Simulation summary

| crystal | symmetry | case | functional | remark | E$_{surf}$ [J/m^2] |
|---|---|---|---|---|---|
| Nb$_{2}$CO | #187 | (11$\bar{2}$0) surface plane, thickness t = 7.5 Å | SevenNet-0 (machine-learned potential) | - | 1.63 |
| copper disulphide | #58 | (100) surface plane, thickness t = 11.8 Å | SevenNet-0 (machine-learned potential) | - | 0.33 |
| PtHgPb4 | I422 | (100) surface, 15.1 Å film | PET-OMat-S (machine-learned potential) | - | 0.28 |
| wurtzite InSb | P63mc | (11-20) surface, 7.0 Å film | r2SCAN meta-GGA | - | 0.41 |
| ordered Ba$_{0.5}$Sr$_{0.5}$Si$_{2}$ | #20 | (110) surface plane, thickness t = 20.0 Å | DFT (PBE) | - | 0.80 |
| RuTiGe | #129 | (001) surface plane, thickness t = 18.2 Å | DFT (PBEsol) | - | 1.04 |
| yttrium orthoniobate | #13 | (001) surface plane, thickness t = 10.5 Å | r2SCAN meta-GGA | - | 1.07 |
| Bi4PO4Cl | C2/m | (010) surface, 7.7 Å film | DFT (PBE) | doubtful: it includes the strain energy of another functional's geometry | 0.47 |
| ordered SnSe$_{0.5}$Te$_{0.5}$ | #166 | (11$\bar{2}$0) surface plane, thickness t = 6.5 Å | DFT (PBE) | doubtful: it includes the strain energy of another functional's geometry | 0.40 |
| AlIn$_{2}$P$_{2}$Sb | #107 | (100) surface plane, thickness t = 5.6 Å | r2SCAN meta-GGA | - | 0.56 |
| PbMgO$_{2}$ | #129 | (100) surface plane, thickness t = 6.4 Å | PET-OMAD-S+D3(BJ) (machine-learned potential) | - | 1.25 |
| RhAl3 | P4/mmm | (110) surface, 8.0 Å film | WC | - | 1.72 |
| ordered In$_{0.25}$Ga$_{0.75}$P | #8 | (010) surface plane, thickness t = 3.9 Å | PBE+D3(BJ) | doubtful: it includes the strain energy of another functional's geometry | 0.76 |
| Al$_{3}$Cu | #166 | (010) surface plane, thickness t = 4.2 Å | PET-OMat-S (machine-learned potential) | - | 1.05 |
| Nb$_{2}$CN | #44 | (100) surface plane, thickness t = 7.4 Å | r2SCAN meta-GGA | - | 2.87 |
| AlGaO$_{3}$ | #161 | (11$\bar{2}$0) surface plane, thickness t = 9.8 Å | DFT-LDA | doubtful: it includes the strain energy of another functional's geometry | 2.21 |